{"compound": "KAuI4", "space_group": "P21/c", "system": "(001) surface plane, 13.5 Å thick", "method": "HISS", "computed band gap [eV]": 1.59}
{"compound": "Rb2LiMnH6", "space_group": "P-3m1", "method": "PBEsol", "remark": "doubtful: the gap is so narrow that the bands may be crossed or inverted", "computed band gap [eV]": 0.14}
{"compound": "KRb5Br6", "space_group": "Cm", "method": "r²SCAN+D4", "computed band gap [eV]": 4.80}
{"compound": "AlB2P2As", "space_group": "I-4m2", "system": "(100) surface, 8.6 Å film", "method": "HSE12", "computed band gap [eV]": 0.21}
{"compound": "RuPtNi2", "space_group": "P4/mmm", "system": "(110) surface, 11.2 Å film", "method": "HSE06", "computed band gap [eV]": 0.00}
{"compound": "LaNiAu2", "space_group": "Cmcm", "method": "vdW-DF3-opt2", "computed band gap [eV]": 0.00}
{"compound": "Ta6InSn", "space_group": "Pm-3", "method": "vdW-DF3-opt2", "computed band gap [eV]": 0.00}
{"compound": "Co4PdNi", "space_group": "Amm2", "system": "(110) surface plane, 6.4 Å thick", "method": "HSE06", "computed band gap [eV]": 0.00}
{"compound": "ordered Hf0.25Zr0.75O2", "space_group": "P422", "method": "B3PW91", "computed band gap [eV]": 5.84}
{"compound": "Ta3Nb2VC6", "space_group": "C2/m", "system": "(010) surface plane, 9.3 Å thick", "method": "r²SCAN+SOC", "computed band gap [eV]": 0.00}
{"compound": "Ba2Se3", "space_group": "Cmc21", "system": "(010) surface, 17.6 Å film", "method": "LDA", "computed band gap [eV]": 1.65}
{"compound": "YInS2", "space_group": "R3m", "method": "vdW-DF3-opt2", "computed band gap [eV]": 0.81}
{"compound": "BaGa2Ge2", "space_group": "Cmcm", "system": "(110) surface plane, 12.2 Å thick", "method": "r2SCAN", "computed band gap [eV]": 0.00}
{"compound": "YSc2N3", "space_group": "Pmmn", "system": "(100) surface plane, 4.9 Å thick", "method": "r2SCAN", "computed band gap [eV]": 0.00}
{"compound": "LaIrSbO6", "space_group": "P312", "system": "(11-20) surface plane, 10.6 Å thick", "method": "HSEsol", "computed band gap [eV]": 0.36}
{"compound": "U2RuC2", "space_group": "I4/mmm", "system": "(001) surface plane, 6.2 Å thick", "method": "LDA", "computed band gap [eV]": 0.00}